Within RPBE//r2SCAN+rVV10, Ge(111), with one H on each top Ge atom, after replacing 0.8 H per nm² by Br (1.25 nm² cell) (remark: r2SCAN+rVV10 missed its lab check on level shifts) is found to have a ΔE_vac vs. the unmodified surface (referenced to the potential deep in the slab) of 0.28 eV.